DFT results

According to LAK on r2SCAN geometries, an O atom (bonded to 3 In; 2.89 Å from the defect) at an O vacancy holding two H (charge +2; as one H on metal and a hydroxyl; the missing O was bonded to 3 In and 1 Zn; nearest metals In at 2.1 Å, In at 2.1 Å, In at 2.6 Å, Zn at 2.7 Å and In at 3.6 Å) in amorphous In-Ga-Zn oxide (In:Ga:Zn = 5:1:3) (remark: such values missed their lab check; a learned potential made the glass; includes a lasting rearrangement of the glass) has a C_Q(¹⁷O) of 4.19 MHz. At the LAK on r2SCAN geometries level, an O atom (bonded to 4 In; 2.66 Å from the defect) at an O vacancy holding one H (charge +1; as H on metal; the missing O was bonded to 3 In; nearest metals In at 2.0 Å, In at 2.1 Å, In at 2.2 Å, In at 3.7 Å and In at 3.7 Å) in amorphous In-Ga oxide (In:Ga = 3:1) (remark: such values missed their lab check; a learned potential made the glass) shows a C_Q(¹⁷O) of -2.29 MHz. According to HSE06 on r2SCAN geometries, an O atom (bonded to 3 In and 1 Zn; 3.66 Å from the defect) at interstitial H (charge -1; as H on metal; nearest metals In at 1.8 Å, In at 2.2 Å, Zn at 2.4 Å, In at 2.5 Å and In at 3.1 Å) in amorphous In-Ga-Zn-O (In:Ga:Zn = 4:2:3) (remark: such values missed their lab check; a learned potential made the glass; usually not the lowest form at this charge) has a C_Q(¹⁷O) of -2.74 MHz. At the HSE06 on r2SCAN geometries level, an O atom (bonded to 1 In, 2 Ga and 1 Zn; 3.91 Å from the defect) at an O vacancy (charge 0; the missing O was bonded to 2 In and 2 Zn; nearest metals In at 2.1 Å, In at 2.1 Å, Zn at 2.5 Å, Zn at 2.6 Å and Ga at 3.7 Å) in low-density amorphous InGaZnO₄ (5.24 g/cm³) (remark: such values missed their lab check; a learned potential made the glass; includes a lasting rearrangement of the glass) shows a C_Q(¹⁷O) of -2.95 MHz. At the HSE06 on r2SCAN geometries level, an O atom (bonded to 2 Ga and 1 Zn at 1.84 to 2.00 Å) in amorphous In-Ga-Zn oxide (In:Ga:Zn = 1:3:6) (defect-free, quenched sample 4) (remark: such values missed their lab check; a learned potential made the glass; the sign means little, as η is near 1) shows a C_Q(¹⁷O) of -5.71 MHz. At the r²SCAN level, an O atom (neighbours Ga at 1.87 Å (which has 4 O), Zn at 2.07 Å (5 O), Zn at 2.10 Å (4 O), In at 2.36 Å (5 O); 3.22 Å from the defect) at an O vacancy holding two H (charge 0; as two H on metals; the missing O was bonded to 3 In and 1 Ga; nearest metals Ga at 1.9 Å, In at 2.3 Å, In at 2.6 Å, In at 2.6 Å and Ga at 3.3 Å) in amorphous In-Ga-Zn oxide (In:Ga:Zn = 2:1:2) (remark: such values missed their lab check; a learned potential made the glass) shows a C_Q(¹⁷O) of 3.42 MHz and an EFG asymmetry parameter η of 0.54. According to LAK on r2SCAN geometries, an O atom (bonded to 1 In, 1 Ga and 2 Zn; 2.73 Å from the defect) at an O vacancy holding two H (charge 0; as two H on metals; the missing O was bonded to 2 In and 2 Zn; nearest metals Zn at 2.0 Å, In at 2.1 Å, In at 2.2 Å, Zn at 2.5 Å and Zn at 3.4 Å) in amorphous In-Ga-Zn-O (In:Ga:Zn = 2:1:1) (remark: such values missed their lab check; a learned potential made the glass) has a C_Q(¹⁷O) of 1.60 MHz. According to r²SCAN, an O atom (bonded to 3 Zn at 1.86 to 1.95 Å) in In-Zn-O in the amorphous phase (In:Zn at. ratio 1:3) (sample 1, generated by quenching, no defect introduced) (remark: such values missed their lab check; a learned potential made the glass) has a C_Q(¹⁷O) of 2.87 MHz and an EFG asymmetry parameter η of 0.39. According to r²SCAN, an O atom (bonded to 2 In and 2 Zn at 1.95 to 2.14 Å) in amorphous In-Ga-Zn-O (In:Ga:Zn = 1:1:2) (sample 5, generated by quenching, no defect introduced) (remark: such values missed their lab check; a learned potential made the glass) has a C_Q(¹⁷O) of -3.41 MHz and an EFG asymmetry parameter η of 0.14. At the LAK on r2SCAN geometries level, an O atom (bonded to 2 In and 2 Zn; 3.52 Å from the defect) at interstitial H (charge -1; as a hydroxyl; nearest metals Zn at 2.2 Å, Zn at 2.7 Å, In at 2.7 Å, Zn at 2.7 Å and Zn at 2.8 Å) in amorphous In-Ga-Zn oxide (In:Ga:Zn = 1:1:4) (remark: such values missed their lab check; a learned potential made the glass; it may ionize in a larger cell; metals trap two of the electrons, and in HSE06 such forms are almost never as stable as charge +1) shows a C_Q(¹⁷O) of -2.82 MHz. According to r²SCAN, an O atom (bonded to 3 Ga; 3.87 Å from the defect) (the higher in coupling of 2 such) at an O vacancy holding two H (charge +2; as one H on metal and a hydroxyl; the missing O was bonded to 3 Ga; nearest metals Ga at 1.8 Å, Ga at 1.9 Å, Ga at 2.2 Å, Ga at 3.4 Å and Ga at 3.7 Å) in Ga-Zn-O in the amorphous phase (Ga:Zn at. ratio 5:1) (remark: such values missed their lab check; a learned potential made the glass) has a C_Q(¹⁷O) of 5.98 MHz and an EFG asymmetry parameter η of 0.37. According to LAK on r2SCAN geometries, an O atom (bonded to 2 In and 2 Ga; 2.48 Å from the defect) at an O vacancy (charge 0; the missing O was bonded to 2 In and 1 Ga; nearest metals In at 1.7 Å, In at 1.8 Å, Ga at 2.4 Å, In at 3.0 Å and Ga at 3.4 Å) in amorphous In-Ga-Zn oxide (In:Ga:Zn = 3:2:1) (remark: such values missed their lab check; a learned potential made the glass) has a C_Q(¹⁷O) of 3.12 MHz. At the LAK on r2SCAN geometries level, an O atom (bonded to 3 In; 3.34 Å from the defect) at an O vacancy holding one H (charge +1; as H on metal; the missing O was bonded to 4 In; nearest metals In at 2.0 Å, In at 2.3 Å, In at 2.6 Å, In at 2.7 Å and Ga at 3.4 Å) in amorphous In-Ga-Zn oxide (In:Ga:Zn = 10:1:1) (remark: such values missed their lab check; a learned potential made the glass) shows a C_Q(¹⁷O) of 4.47 MHz. According to LAK on r2SCAN geometries, an O atom (bonded to 2 In and 2 Zn; 3.07 Å from the defect) at an O vacancy (charge 0; the missing O was bonded to 2 In and 1 Zn; nearest metals Zn at 1.7 Å, In at 1.7 Å, In at 2.1 Å, In at 3.2 Å and In at 3.4 Å) in In-Zn-O in the amorphous phase (In:Zn at. ratio 1:1) (remark: such values missed their lab check; a learned potential made the glass) has a C_Q(¹⁷O) of -2.08 MHz. At the HSE06 on r2SCAN geometries level, an O atom (bonded to 3 In and 1 Zn; 3.20 Å from the defect) at interstitial H (charge +1; as a hydroxyl; nearest metals Zn at 2.2 Å, In at 2.5 Å, In at 2.5 Å, Zn at 2.7 Å and In at 2.8 Å) in amorphous In-Zn oxide (In:Zn = 5:1) (remark: such values missed their lab check; a learned potential made the glass) shows a C_Q(¹⁷O) of -1.83 MHz. At the r²SCAN level, an O atom (bonded to 2 In and 1 Ga; to 3 In and 1 Ga without the defect; 2.41 Å from the defect) at an O vacancy (charge +2; the missing O was bonded to 4 In; nearest metals In at 2.4 Å, Ga at 2.4 Å, In at 2.6 Å, In at 2.7 Å and In at 2.7 Å) in amorphous In-Ga-Zn-O (In:Ga:Zn = 3:1:1) (remark: such values missed their lab check; a learned potential made the glass; the structure isn't a minimum in HSE06) shows a C_Q(¹⁷O) of 1.32 MHz and an EFG asymmetry parameter η of 0.39. According to HSE06 on r2SCAN geometries, an O atom (bonded to 1 In and 2 Ga; 2.72 Å from the defect) at an O vacancy holding one H (charge -1; as H on metal; the missing O was bonded to 4 In; nearest metals In at 2.0 Å, In at 2.1 Å, In at 2.2 Å, In at 2.8 Å and Ga at 3.3 Å) in In-Ga-O in the amorphous phase (In:Ga at. ratio 1:2) (remark: such values missed their lab check; a learned potential made the glass; metals trap two of the electrons, and in HSE06 such forms are almost never as stable as charge +1; the sign means little, as η is near 1) has a C_Q(¹⁷O) of -4.56 MHz. At the HSE06 on r2SCAN geometries level, an O atom (bonded to 3 In; 2.68 Å from the defect) at interstitial H (charge -1; as H on metal; nearest metals Ga at 1.6 Å, In at 2.2 Å, Zn at 3.2 Å, Zn at 3.3 Å and Zn at 3.3 Å) in amorphous In-Ga-Zn oxide (In:Ga:Zn = 3:1:2) (remark: such values missed their lab check; a learned potential made the glass; usually not the lowest form at this charge) shows a C_Q(¹⁷O) of 5.60 MHz. At the LAK on r2SCAN geometries level, an O atom (bonded to 3 Zn at 1.81 to 1.91 Å) in Ga-Zn-O in the amorphous phase (Ga:Zn at. ratio 2:1) (sample 2, generated by quenching, no defect introduced) (remark: such values missed their lab check; a learned potential made the glass) shows a C_Q(¹⁷O) of 4.85 MHz. At the LAK on r2SCAN geometries level, an O atom (bonded to 4 Ga; to 3 Ga without the defect; 3.80 Å from the defect) at an O vacancy (charge +2; the missing O was bonded to 3 Ga; nearest metals Ga at 1.9 Å, Ga at 2.0 Å, Ga at 2.1 Å, Ga at 2.7 Å and Ga at 2.9 Å) in amorphous Ga₂O₃ (a-Ga₂O₃) (remark: such values missed their lab check; a learned potential made the glass) shows a C_Q(¹⁷O) of 3.22 MHz. At the r2SCAN with semicore states level, an O atom (bonded to 2 In and 2 Zn at 2.00 to 2.33 Å) in In-Zn-O in the amorphous phase (In:Zn at. ratio 1:2) (sample 1, generated by quenching, no defect introduced) (remark: such values missed their lab check; a learned potential made the glass) shows a C_Q(¹⁷O) of 2.37 MHz. At the r²SCAN level, an O atom (bonded to 3 Ga; 2.13 Å from the defect) at an O vacancy (charge 0; the missing O was bonded to 3 Ga; nearest metals Ga at 1.4 Å, Ga at 1.6 Å, Ga at 2.1 Å, Ga at 2.8 Å and Ga at 3.4 Å) in amorphous In-Ga-Zn-O (In:Ga:Zn = 1:4:1) (remark: such values missed their lab check; a learned potential made the glass) shows a C_Q(¹⁷O) of 5.98 MHz and an EFG asymmetry parameter η of 0.65. At the r²SCAN level, an O atom (bonded to 1 Ga and 3 Zn; to 1 Ga and 2 Zn without the defect; 3.31 Å from the defect) at an O vacancy holding two H (charge 0; as two H on metals; the missing O was bonded to 2 Ga and 1 Zn; nearest metals Ga at 1.8 Å, Zn at 2.0 Å, Zn at 2.5 Å, Zn at 2.6 Å and Zn at 3.5 Å) in Ga-Zn-O in the amorphous phase (Ga:Zn at. ratio 1:2) (remark: such values missed their lab check; a learned potential made the glass; includes a lasting rearrangement of the glass) shows a C_Q(¹⁷O) of 4.22 MHz and an EFG asymmetry parameter η of 0.38. At the LAK on r2SCAN geometries level, an O atom (bonded to 1 In, 2 Ga and 1 Zn; 2.42 Å from the defect) at interstitial H (charge -1; as H on metal; nearest metals Ga at 1.7 Å, Zn at 1.7 Å, In at 3.0 Å, Ga at 3.0 Å and In at 3.2 Å) in amorphous In-Ga-Zn oxide (In:Ga:Zn = 2:2:1) (remark: such values missed their lab check; a learned potential made the glass; usually not the lowest form at this charge; includes a lasting rearrangement of the glass; the sign means little, as η is near 1) shows a C_Q(¹⁷O) of 2.85 MHz.